Simulation summary

## BaPdGe$_3$ (space group #107), (112) face
r2SCAN+rVV10 results
surface energy: 0.92 J/m^2

## rock-salt TiN (space group Fm-3m), (100) surface
GGA-PBE results
surface energy: 1.27 J/m^2

## Ac$_2$RuGa (space group #38), (001) face
r2SCAN+rVV10 results
surface energy: 0.69 J/m^2

## LaPt$_4$B (space group #191), (0001) face
r2SCAN+rVV10 results
surface energy: 1.84 J/m^2

## Ca$_3$La$_8$N$_9$H$_2$ (space group #12), (100) face
r2SCAN+rVV10 results
surface energy: 0.86 J/m^2

## CaSn$_3$ (space group #221), (100) face
r2SCAN+rVV10 results
surface energy: 0.69 J/m^2

## KZnAs (space group #129), (001) face
r2SCAN+rVV10 results
surface energy: 0.21 J/m^2

## AcPtSi (space group P4/nmm), (001) surface
r2SCAN+rVV10 results
surface energy: 0.55 J/m^2

## GeI$_2$ (space group #59), (012) face
r2SCAN+D4 results
remark: perhaps lowered by a distortion
surface energy: 0.10 J/m^2

## cubic YOF (space group F-43m), (111) surface
r²SCAN results
remark: may be polar
surface energy: 1.22 J/m^2

## LaAsSe (space group #129), (001) face
r2SCAN+rVV10 results
surface energy: 0.52 J/m^2

## HfZr$_2$ (space group #191), (30$\bar{3}$1) face
r²SCAN results
surface energy: 2.08 J/m^2

## LiBaRh$_4$ (space group #187), (10$\bar{1}$0) face
r²SCAN results
surface energy: 1.06 J/m^2

## Sc$_3$AgO (space group #221), (100) face
r²SCAN results
surface energy: 1.34 J/m^2

## WC-type MoN (space group #187), (10$\bar{1}$0) face
r2SCAN+rVV10 results
surface energy: 2.09 J/m^2

## Pd$_3$Te$_2$ (space group #63), (110) face
r²SCAN results
surface energy: 0.50 J/m^2